Relaxed structures from a DFT study of Si on Ni's site at the 1/2⟨110⟩ edge dislocation in Ni (Fm-3m)

They can include metastable forms and reference structures, such as a clean host or a free molecule. Learned potentials proposed many of the starting structures, and made any amorphous part.

The defect in the dipole's cell (Ni743Si, net moment 475.7 μB), relaxed in RPBE with the first 502 atoms held:
744
Lattice="39.1815 0 0 0.065 24.6281 2.177 0 0 8.7077" pbc="T T T"
Ni 5.108 1.244 0.644
Ni 7.734 1.296 0.631
Ni 10.379 1.299 0.629
Ni 13.014 1.258 0.639
Ni 28.683 6.847 0.636
Ni 23.668 6.92 0.636
Ni 26.174 6.865 0.636
Ni 31.193 6.863 0.636
Ni 33.701 6.915 0.635
Ni 21.172 7.009 0.636
Ni 36.202 7.001 0.634
Ni 18.698 7.128 0.649
Ni 38.684 7.111 0.64
Ni 23.46 0.802 0.715
Ni 20.858 0.911 0.698
Ni 18.248 1.038 0.679
Ni 39.068 1.021 0.682
Ni 2.495 1.144 0.663
Ni 15.633 1.165 0.658
Ni 1.95 7.242 0.672
Ni 16.267 7.271 0.694
Ni 4.35 7.377 0.751
Ni 13.881 7.39 0.792
Ni 6.726 7.414 0.866
Ni 9.112 7.386 0.933
Ni 11.504 7.396 0.901
Ni 17.029 3.124 1.344
Ni 3.725 3.226 1.322
Ni 14.4 3.247 1.309
Ni 6.372 3.305 1.284
Ni 9.052 3.316 1.261
Ni 11.738 3.307 1.273
Ni 24.807 2.797 1.403
Ni 27.382 2.752 1.409
Ni 29.956 2.751 1.409
Ni 32.53 2.794 1.404
Ni 22.227 2.881 1.39
Ni 35.106 2.874 1.392
Ni 19.637 2.994 1.37
Ni 37.691 2.981 1.375
Ni 1.107 3.103 1.352
Ni 24.971 8.947 1.364
Ni 22.498 9.021 1.375
Ni 20.04 9.131 1.393
Ni 37.35 9.117 1.386
Ni 0.614 9.246 1.412
Ni 17.6 9.268 1.424
Ni 20.211 15.354 1.45
Ni 3.046 9.382 1.454
Ni 15.171 9.404 1.471
Ni 5.475 9.473 1.51
Ni 12.743 9.474 1.529
Ni 17.768 15.489 1.479
Ni 2.919 15.581 1.495
Ni 15.308 15.595 1.495
Ni 5.393 15.655 1.505
Ni 7.874 15.692 1.512
Ni 10.355 15.694 1.513
Ni 12.835 15.663 1.506
Ni 7.901 9.487 1.557
Ni 10.321 9.48 1.565
Ni 7.706 5.32 1.839
Ni 10.4 5.315 1.826
Ni 4.979 5.29 1.928
Ni 13.115 5.297 1.888
Ni 18.449 5.08 2.047
Ni 2.304 5.186 2.016
Ni 15.824 5.208 1.991
Ni 26.131 4.813 2.101
Ni 28.675 4.793 2.104
Ni 31.219 4.811 2.102
Ni 23.583 4.872 2.093
Ni 33.765 4.868 2.095
Ni 21.026 4.964 2.076
Ni 36.318 4.956 2.081
Ni 38.884 5.065 2.058
Ni 21.322 11.14 2.126
Ni 6.521 23.87 2.143
Ni 9.123 23.899 2.14
Ni 11.729 23.88 2.143
Ni 18.88 11.273 2.152
Ni 1.777 11.389 2.175
Ni 16.441 11.41 2.183
Ni 4.22 11.498 2.208
Ni 13.998 11.509 2.219
Ni 6.668 11.551 2.242
Ni 19.109 17.493 2.223
Ni 16.632 17.608 2.233
Ni 4.101 17.68 2.233
Ni 6.608 17.737 2.232
Ni 11.627 17.743 2.233
Ni 14.134 17.693 2.233
Ni 9.118 17.758 2.233
Ni 22.154 23.455 2.208
Ni 19.539 23.582 2.188
Ni 1.325 23.69 2.171
Ni 16.931 23.709 2.169
Ni 3.924 23.797 2.155
Ni 14.329 23.814 2.152
Ni 9.111 11.559 2.261
Ni 11.552 11.55 2.251
Ni 1.19 1.083 2.85
Ni 16.941 1.103 2.846
Ni 3.801 1.199 2.83
Ni 14.324 1.217 2.825
Ni 6.419 1.277 2.813
Ni 9.055 1.302 2.806
Ni 11.7 1.285 2.81
Ni 29.938 6.85 2.813
Ni 24.92 6.888 2.813
Ni 27.428 6.852 2.813
Ni 32.447 6.885 2.813
Ni 22.418 6.961 2.812
Ni 34.953 6.954 2.812
Ni 19.931 7.065 2.817
Ni 37.446 7.053 2.812
Ni 0.732 7.174 2.829
Ni 17.476 7.196 2.843
Ni 24.76 0.761 2.898
Ni 22.16 0.853 2.884
Ni 19.554 0.973 2.865
Ni 37.765 0.959 2.868
Ni 3.156 7.313 2.882
Ni 15.07 7.342 2.914
Ni 20.15 13.279 2.883
Ni 17.709 13.417 2.911
Ni 2.961 13.516 2.931
Ni 15.26 13.531 2.935
Ni 5.305 19.762 2.947
Ni 7.85 19.805 2.942
Ni 10.393 19.809 2.942
Ni 12.938 19.773 2.947
Ni 5.539 7.412 2.986
Ni 12.693 7.405 3.028
Ni 5.42 13.593 2.951
Ni 7.882 13.627 2.967
Ni 10.342 13.628 2.97
Ni 12.802 13.6 2.956
Ni 20.642 19.477 3.014
Ni 18.051 19.599 2.978
Ni 2.755 19.685 2.958
Ni 15.489 19.701 2.958
Ni 7.917 7.398 3.088
Ni 10.31 7.385 3.107
Ni 7.709 3.316 3.446
Ni 10.396 3.313 3.439
Ni 38.988 3.041 3.541
Ni 18.335 3.058 3.535
Ni 2.413 3.166 3.515
Ni 15.718 3.189 3.505
Ni 5.044 3.275 3.48
Ni 13.074 3.287 3.467
Ni 23.733 8.979 3.546
Ni 28.669 2.746 3.586
Ni 23.518 2.835 3.574
Ni 26.095 2.769 3.584
Ni 31.243 2.767 3.585
Ni 33.817 2.83 3.576
Ni 20.934 2.935 3.558
Ni 36.397 2.925 3.561
Ni 21.267 9.072 3.56
Ni 18.818 9.197 3.583
Ni 38.576 9.179 3.574
Ni 1.832 9.315 3.608
Ni 16.385 9.34 3.623
Ni 18.992 15.424 3.644
Ni 3.975 21.765 3.647
Ni 6.55 21.832 3.638
Ni 11.697 21.841 3.638
Ni 14.274 21.78 3.647
Ni 9.123 21.859 3.636
Ni 4.26 9.437 3.658
Ni 13.957 9.45 3.677
Ni 6.689 9.487 3.714
Ni 9.111 9.482 3.743
Ni 11.531 9.481 3.729
Ni 16.54 15.546 3.665
Ni 4.155 15.623 3.677
Ni 14.072 15.634 3.678
Ni 6.633 15.678 3.686
Ni 9.115 15.697 3.69
Ni 11.595 15.683 3.687
Ni 19.453 21.563 3.685
Ni 1.394 21.666 3.663
Ni 16.857 21.684 3.663
Ni 9.055 5.318 4.001
Ni 11.751 5.312 4.023
Ni 6.346 5.315 4.052
Ni 14.48 5.262 4.12
Ni 19.742 5.019 4.241
Ni 37.598 5.008 4.248
Ni 0.997 5.125 4.218
Ni 17.145 5.144 4.201
Ni 3.63 5.245 4.156
Ni 24.858 4.838 4.275
Ni 27.404 4.798 4.28
Ni 29.947 4.797 4.28
Ni 32.491 4.835 4.277
Ni 22.306 4.915 4.263
Ni 35.04 4.909 4.266
Ni 22.548 11.086 4.291
Ni 20.1 11.204 4.315
Ni 0.557 11.322 4.337
Ni 17.661 11.343 4.344
Ni 2.625 23.747 4.339
Ni 5.222 23.839 4.325
Ni 15.63 23.765 4.337
Ni 7.821 23.89 4.318
Ni 10.426 23.895 4.318
Ni 13.029 23.852 4.323
Ni 2.998 11.449 4.368
Ni 5.444 11.532 4.402
Ni 12.774 11.536 4.413
Ni 15.22 11.467 4.377
Ni 7.89 11.559 4.431
Ni 10.331 11.557 4.436
Ni 20.335 17.426 4.386
Ni 2.849 17.64 4.411
Ni 17.874 17.554 4.407
Ni 5.354 17.713 4.409
Ni 12.881 17.723 4.41
Ni 15.385 17.654 4.41
Ni 7.863 17.752 4.409
Ni 10.373 17.755 4.41
Ni 20.846 23.517 4.375
Ni 18.234 23.647 4.355
Ni 39.206 23.63 4.357
Ni 18.248 1.038 5.032
Ni 39.068 1.021 5.036
Ni 2.495 1.144 5.017
Ni 5.109 1.244 4.998
Ni 15.633 1.165 5.012
Ni 7.734 1.296 4.985
Ni 10.379 1.299 4.983
Ni 13.014 1.258 4.993
Ni 28.683 6.847 4.99
Ni 23.668 6.92 4.989
Ni 26.174 6.865 4.99
Ni 31.193 6.863 4.99
Ni 33.701 6.915 4.989
Ni 21.172 7.009 4.99
Ni 36.202 7.001 4.988
Ni 18.698 7.128 5.003
Ni 38.684 7.111 4.994
Ni 1.95 7.242 5.026
Ni 16.267 7.271 5.048
Ni 21.369 13.211 5.044
Ni 23.46 0.802 5.069
Ni 20.858 0.911 5.052
Ni 4.35 7.376 5.105
Ni 13.881 7.39 5.146
Ni 18.93 13.349 5.075
Ni 1.735 13.461 5.097
Ni 16.486 13.479 5.1
Ni 4.189 13.56 5.118
Ni 6.651 13.615 5.137
Ni 9.112 13.63 5.148
Ni 11.572 13.618 5.142
Ni 14.032 13.571 5.123
Ni 4.031 19.727 5.128
Ni 14.212 19.741 5.128
Ni 16.768 19.653 5.144
Ni 6.578 19.788 5.12
Ni 9.122 19.812 5.119
Ni 11.665 19.796 5.121
Ni 6.726 7.414 5.22
Ni 19.341 19.54 5.171
Ni 9.112 7.386 5.287
Ni 11.504 7.395 5.255
Ni 6.372 3.305 5.638
Ni 9.051 3.316 5.615
Ni 11.738 3.307 5.626
Ni 22.227 2.881 5.744
Ni 35.106 2.874 5.746
Ni 19.637 2.994 5.724
Ni 37.691 2.981 5.728
Ni 1.107 3.103 5.706
Ni 17.029 3.124 5.698
Ni 3.725 3.226 5.675
Ni 14.4 3.247 5.663
Ni 24.971 8.947 5.717
Ni 22.498 9.021 5.729
Ni 20.04 9.131 5.746
Ni 37.35 9.117 5.739
Ni 24.807 2.797 5.757
Ni 27.382 2.752 5.762
Ni 29.956 2.751 5.763
Ni 32.53 2.794 5.758
Ni 0.614 9.246 5.765
Ni 17.6 9.268 5.778
Ni 3.046 9.382 5.808
Ni 15.171 9.404 5.825
Ni 20.211 15.354 5.804
Ni 17.768 15.489 5.833
Ni 2.919 15.581 5.849
Ni 15.308 15.595 5.849
Ni 18.153 21.625 5.85
Ni 2.686 21.719 5.832
Ni 15.564 21.736 5.831
Ni 5.263 21.803 5.819
Ni 12.985 21.815 5.818
Ni 7.837 21.851 5.813
Ni 10.41 21.855 5.814
Ni 5.475 9.473 5.864
Ni 7.901 9.487 5.911
Ni 10.321 9.48 5.919
Ni 12.743 9.474 5.883
Ni 5.393 15.655 5.858
Ni 7.874 15.692 5.866
Ni 10.355 15.694 5.867
Ni 12.835 15.663 5.86
Ni 20.758 21.497 5.875
Ni 7.706 5.32 6.193
Ni 10.4 5.315 6.18
Ni 13.115 5.297 6.241
Ni 15.824 5.208 6.345
Ni 4.98 5.29 6.282
Ni 23.583 4.872 6.447
Ni 33.765 4.868 6.449
Ni 21.026 4.964 6.43
Ni 36.318 4.956 6.435
Ni 18.449 5.08 6.401
Ni 38.884 5.065 6.412
Ni 2.304 5.186 6.37
Ni 26.131 4.813 6.455
Ni 28.675 4.793 6.458
Ni 31.219 4.811 6.456
Ni 21.322 11.14 6.479
Ni 18.88 11.273 6.506
Ni 1.777 11.389 6.529
Ni 16.441 11.41 6.537
Ni 19.539 23.582 6.542
Ni 1.325 23.69 6.525
Ni 16.931 23.709 6.523
Ni 3.924 23.797 6.508
Ni 14.329 23.814 6.506
Ni 6.521 23.87 6.497
Ni 9.123 23.899 6.494
Ni 11.729 23.88 6.496
Ni 4.22 11.498 6.562
Ni 13.998 11.509 6.572
Ni 6.668 11.551 6.596
Ni 9.111 11.559 6.614
Ni 11.552 11.55 6.605
Ni 19.109 17.493 6.577
Ni 16.632 17.608 6.587
Ni 4.101 17.68 6.587
Ni 6.608 17.737 6.586
Ni 11.627 17.743 6.587
Ni 14.134 17.693 6.587
Ni 9.118 17.758 6.587
Ni 22.154 23.455 6.562
Ni 22.16 0.853 7.238
Ni 19.554 0.973 7.219
Ni 37.765 0.959 7.222
Ni 1.19 1.083 7.204
Ni 16.941 1.103 7.2
Ni 3.801 1.199 7.184
Ni 14.324 1.217 7.179
Ni 6.419 1.277 7.167
Ni 9.056 1.302 7.16
Ni 11.699 1.285 7.164
Ni 29.938 6.85 7.167
Ni 24.92 6.888 7.167
Ni 27.428 6.852 7.167
Ni 32.447 6.885 7.167
Ni 22.418 6.961 7.166
Ni 34.953 6.954 7.166
Ni 19.931 7.065 7.171
Ni 37.446 7.053 7.167
Ni 0.732 7.174 7.183
Ni 17.476 7.196 7.197
Ni 3.156 7.313 7.236
Ni 20.15 13.279 7.237
Ni 24.76 0.761 7.252
Ni 15.07 7.342 7.268
Ni 5.539 7.412 7.34
Ni 17.709 13.417 7.265
Ni 2.961 13.516 7.285
Ni 15.26 13.531 7.289
Ni 5.42 13.593 7.305
Ni 7.882 13.627 7.321
Ni 10.342 13.628 7.324
Ni 12.802 13.6 7.31
Ni 18.051 19.599 7.332
Ni 2.755 19.685 7.312
Ni 15.489 19.701 7.312
Ni 5.305 19.762 7.3
Ni 7.85 19.805 7.296
Ni 10.393 19.809 7.296
Ni 12.938 19.773 7.301
Ni 7.917 7.398 7.442
Ni 12.694 7.405 7.382
Ni 20.642 19.477 7.368
Ni 10.31 7.385 7.461
Ni 5.044 3.275 7.834
Ni 7.709 3.316 7.8
Ni 10.396 3.314 7.793
Ni 13.074 3.287 7.821
Ni 28.669 2.746 7.94
Ni 23.518 2.835 7.928
Ni 26.095 2.769 7.938
Ni 31.243 2.767 7.939
Ni 33.817 2.83 7.93
Ni 20.934 2.935 7.912
Ni 36.397 2.925 7.915
Ni 38.988 3.041 7.895
Ni 18.335 3.058 7.889
Ni 2.413 3.167 7.869
Ni 15.718 3.19 7.859
Ni 23.733 8.979 7.9
Ni 21.267 9.072 7.914
Ni 18.818 9.197 7.937
Ni 38.576 9.179 7.928
Ni 1.832 9.315 7.962
Ni 16.385 9.34 7.977
Ni 4.26 9.437 8.012
Ni 13.957 9.45 8.031
Ni 18.992 15.424 7.998
Ni 16.54 15.546 8.019
Ni 4.155 15.623 8.031
Ni 14.072 15.634 8.032
Ni 6.633 15.678 8.04
Ni 9.115 15.697 8.045
Ni 11.595 15.683 8.042
Ni 19.453 21.563 8.038
Ni 1.394 21.666 8.017
Ni 16.857 21.684 8.016
Ni 3.975 21.765 8.001
Ni 6.55 21.832 7.992
Ni 11.697 21.841 7.992
Ni 14.274 21.78 8.001
Ni 9.123 21.859 7.99
Ni 6.689 9.487 8.068
Ni 9.111 9.482 8.098
Ni 11.531 9.481 8.083
Ni 6.346 5.315 8.406
Ni 9.054 5.318 8.355
Ni 11.751 5.312 8.377
Ni 3.63 5.245 8.51
Ni 14.48 5.262 8.474
Ni 24.858 4.838 8.629
Ni 27.404 4.798 8.634
Ni 29.947 4.797 8.635
Ni 32.491 4.835 8.631
Ni 22.306 4.915 8.617
Ni 35.04 4.909 8.62
Ni 19.742 5.019 8.595
Ni 37.598 5.008 8.602
Ni 0.997 5.125 8.572
Ni 17.145 5.144 8.556
Ni 22.548 11.086 8.645
Ni 20.1 11.204 8.669
Ni 0.557 11.322 8.691
Ni 17.661 11.343 8.698
Ni 2.998 11.449 8.722
Ni 15.22 11.467 8.731
Ni 20.335 17.426 8.74
Ni 20.846 23.517 8.729
Ni 18.234 23.647 8.709
Ni 39.206 23.63 8.711
Ni 2.625 23.747 8.694
Ni 5.222 23.839 8.679
Ni 15.63 23.765 8.691
Ni 7.821 23.89 8.672
Ni 10.426 23.895 8.672
Ni 13.029 23.852 8.677
Ni 5.444 11.532 8.757
Ni 12.774 11.536 8.767
Ni 7.89 11.559 8.785
Ni 10.331 11.557 8.79
Ni 2.85 17.64 8.765
Ni 17.874 17.554 8.761
Ni 5.354 17.713 8.763
Ni 12.881 17.723 8.764
Ni 15.385 17.654 8.764
Ni 7.863 17.752 8.763
Ni 10.373 17.755 8.764
Ni 21.369 13.211 9.398
Ni 18.93 13.349 9.429
Ni 1.735 13.461 9.452
Ni 16.486 13.479 9.454
Ni 4.189 13.56 9.472
Ni 6.651 13.615 9.491
Ni 9.112 13.63 9.502
Ni 11.572 13.618 9.496
Ni 14.032 13.571 9.477
Ni 19.341 19.54 9.525
Ni 4.031 19.727 9.482
Ni 14.212 19.741 9.482
Ni 16.768 19.653 9.498
Ni 6.578 19.788 9.475
Ni 9.121 19.812 9.473
Ni 11.665 19.796 9.475
Ni 20.758 21.497 10.229
Ni 18.153 21.625 10.204
Ni 2.686 21.719 10.186
Ni 15.564 21.736 10.185
Ni 5.263 21.803 10.173
Ni 12.985 21.815 10.173
Ni 7.837 21.851 10.168
Ni 10.41 21.855 10.168
Ni 26.062 0.729 0.724
Ni 28.668 0.703 0.726
Ni 31.269 0.726 0.724
Ni 33.865 0.797 0.714
Ni 36.465 0.902 0.699
Ni 25.069 15.136 1.347
Ni 27.449 8.912 1.357
Ni 29.931 8.91 1.357
Ni 32.411 8.942 1.364
Ni 34.887 9.013 1.373
Ni 32.328 15.128 1.362
Ni 22.64 15.216 1.405
Ni 34.754 15.219 1.418
Ni 37.188 15.347 1.458
Ni 0.454 15.473 1.483
Ni 28.732 17.226 1.934
Ni 26.321 17.206 1.979
Si 31.074 17.163 1.992
Ni 23.775 11.042 2.103
Ni 26.234 10.99 2.083
Ni 28.695 10.973 2.076
Ni 31.156 10.986 2.085
Ni 33.618 11.034 2.104
Ni 36.073 11.131 2.123
Ni 38.518 11.256 2.147
Ni 23.943 17.225 2.091
Ni 33.397 17.236 2.131
Ni 21.549 17.353 2.183
Ni 35.836 17.352 2.2
Ni 38.292 17.479 2.229
Ni 1.596 17.591 2.235
Ni 27.409 23.305 2.235
Ni 30.056 23.299 2.233
Ni 32.679 23.349 2.222
Ni 24.774 23.355 2.226
Ni 35.297 23.451 2.206
Ni 37.904 23.57 2.188
Ni 27.478 13.047 2.788
Ni 29.919 13.043 2.791
Ni 25.034 13.074 2.814
Ni 32.363 13.065 2.82
Ni 22.589 13.151 2.85
Ni 27.366 0.709 2.902
Ni 29.969 0.708 2.903
Ni 32.567 0.756 2.896
Ni 35.163 0.844 2.883
Ni 34.81 13.144 2.852
Ni 37.251 13.269 2.884
Ni 0.511 13.4 2.91
Ni 36.799 19.467 3.006
Ni 0.197 19.582 2.976
Ni 31.453 19.221 3.142
Ni 23.294 19.355 3.088
Ni 34.18 19.353 3.067
Ni 26.021 19.295 3.188
Ni 28.707 19.297 3.224
Ni 26.209 8.925 3.536
Ni 28.69 8.907 3.532
Ni 31.171 8.921 3.537
Ni 33.651 8.972 3.545
Ni 26.28 15.125 3.497
Ni 28.695 15.115 3.485
Ni 31.119 15.112 3.508
Ni 36.121 9.062 3.555
Ni 33.552 15.15 3.57
Ni 23.854 15.165 3.553
Ni 21.426 15.282 3.606
Ni 35.974 15.28 3.615
Ni 38.411 15.411 3.649
Ni 1.685 15.53 3.667
Ni 24.708 21.326 3.749
Ni 32.742 21.307 3.733
Ni 22.068 21.431 3.713
Ni 35.381 21.428 3.709
Ni 37.987 21.55 3.683
Ni 27.381 21.294 3.779
Ni 30.09 21.27 3.764
Ni 27.51 17.216 4.119
Ni 29.909 17.213 4.098
Ni 25.126 17.2 4.208
Ni 25.004 11.011 4.269
Ni 27.464 10.977 4.254
Ni 29.925 10.974 4.255
Ni 32.387 11.002 4.271
Ni 34.847 11.077 4.29
Ni 37.296 11.192 4.311
Ni 32.276 17.16 4.259
Ni 22.747 17.28 4.321
Ni 34.646 17.281 4.345
Ni 37.069 17.417 4.396
Ni 0.355 17.537 4.411
Ni 26.087 23.325 4.41
Ni 28.736 23.295 4.411
Ni 31.37 23.315 4.406
Ni 23.463 23.399 4.394
Ni 33.985 23.391 4.389
Ni 36.6 23.509 4.374
Ni 28.698 13.042 4.964
Ni 31.14 13.042 4.984
Ni 23.811 13.105 5.009
Ni 26.256 13.056 4.975
Ni 33.587 13.094 5.015
Ni 36.03 13.204 5.046
Ni 26.062 0.729 5.078
Ni 28.667 0.704 5.08
Ni 31.269 0.727 5.078
Ni 33.866 0.797 5.068
Ni 36.463 0.9 5.052
Ni 38.471 13.335 5.075
Ni 1.478 19.636 5.143
Ni 21.957 19.413 5.221
Ni 35.493 19.407 5.208
Ni 38.094 19.526 5.166
Ni 24.656 19.314 5.32
Ni 32.808 19.299 5.289
Ni 27.376 19.288 5.391
Ni 30.083 19.278 5.378
Ni 27.449 8.912 5.71
Ni 29.93 8.909 5.711
Ni 32.412 8.941 5.718
Ni 34.887 9.013 5.726
Ni 25.067 15.135 5.701
Ni 27.489 15.122 5.661
Ni 29.908 15.117 5.664
Ni 32.333 15.118 5.717
Ni 22.639 15.215 5.758
Ni 34.759 15.213 5.771
Ni 37.19 15.346 5.812
Ni 0.455 15.473 5.837
Ni 0.102 21.609 5.85
Ni 26.043 21.3 5.944
Ni 31.418 21.29 5.933
Ni 23.384 21.371 5.907
Ni 34.063 21.366 5.895
Ni 36.685 21.488 5.871
Ni 28.736 21.282 5.953
Ni 26.311 17.205 6.332
Ni 28.698 17.218 6.278
Ni 26.234 10.989 6.437
Ni 28.694 10.972 6.429
Ni 31.156 10.983 6.44
Ni 23.936 17.223 6.445
Ni 31.08 17.185 6.354
Ni 23.775 11.042 6.457
Ni 33.618 11.034 6.458
Ni 36.072 11.132 6.477
Ni 38.517 11.257 6.501
Ni 33.453 17.217 6.482
Ni 21.546 17.353 6.537
Ni 37.904 23.569 6.542
Ni 35.851 17.351 6.556
Ni 38.298 17.479 6.584
Ni 1.6 17.591 6.589
Ni 27.41 23.304 6.588
Ni 30.054 23.302 6.589
Ni 24.774 23.355 6.58
Ni 32.68 23.351 6.576
Ni 35.293 23.448 6.558
Ni 27.476 13.046 7.142
Ni 29.917 13.04 7.147
Ni 35.165 0.847 7.238
Ni 25.033 13.074 7.168
Ni 32.365 13.062 7.177
Ni 34.81 13.146 7.208
Ni 22.589 13.151 7.204
Ni 37.25 13.27 7.239
Ni 27.364 0.711 7.257
Ni 29.969 0.709 7.257
Ni 32.567 0.757 7.251
Ni 0.511 13.4 7.264
Ni 0.198 19.582 7.33
Ni 23.295 19.355 7.442
Ni 34.169 19.35 7.415
Ni 36.8 19.468 7.36
Ni 26.026 19.294 7.544
Ni 31.448 19.286 7.517
Ni 28.734 19.282 7.57
Ni 28.696 15.116 7.832
Ni 26.209 8.926 7.89
Ni 28.69 8.907 7.886
Ni 31.171 8.922 7.891
Ni 33.651 8.972 7.899
Ni 36.12 9.063 7.909
Ni 26.28 15.124 7.853
Ni 31.118 15.105 7.854
Ni 23.853 15.165 7.907
Ni 33.544 15.159 7.924
Ni 21.426 15.282 7.96
Ni 35.97 15.28 7.972
Ni 38.41 15.412 8.004
Ni 1.684 15.531 8.021
Ni 37.986 21.55 8.037
Ni 24.709 21.325 8.103
Ni 27.39 21.289 8.13
Ni 30.08 21.28 8.127
Ni 32.747 21.324 8.091
Ni 22.068 21.431 8.067
Ni 35.378 21.427 8.06
Ni 27.505 17.215 8.473
Ni 29.888 17.195 8.474
Ni 25.004 11.011 8.623
Ni 27.464 10.978 8.608
Ni 29.925 10.974 8.61
Ni 32.387 11.003 8.626
Ni 34.846 11.078 8.644
Ni 25.124 17.201 8.563
Ni 32.242 17.189 8.616
Ni 37.296 11.193 8.666
Ni 22.746 17.28 8.675
Ni 34.633 17.283 8.704
Ni 23.463 23.399 8.748
Ni 33.989 23.397 8.745
Ni 36.6 23.508 8.727
Ni 37.064 17.418 8.751
Ni 0.353 17.537 8.765
Ni 26.089 23.323 8.762
Ni 28.733 23.298 8.767
Ni 31.37 23.319 8.761
Ni 28.696 13.041 9.317
Ni 26.256 13.057 9.33
Ni 31.14 13.052 9.337
Ni 23.811 13.105 9.363
Ni 33.589 13.094 9.368
Ni 36.03 13.207 9.401
Ni 38.47 13.335 9.429
Ni 38.094 19.526 9.52
Ni 1.479 19.636 9.497
Ni 32.846 19.326 9.626
Ni 21.957 19.413 9.575
Ni 35.496 19.408 9.559
Ni 24.656 19.315 9.673
Ni 27.381 19.289 9.741
Ni 30.087 19.257 9.74
Ni 27.493 15.125 10.015
Ni 29.912 15.127 10.02
Ni 36.686 21.489 10.225
Ni 0.102 21.609 10.204
Ni 26.045 21.3 10.295
Ni 28.737 21.282 10.312
Ni 31.418 21.283 10.286
Ni 23.384 21.371 10.261
Ni 34.071 21.375 10.257
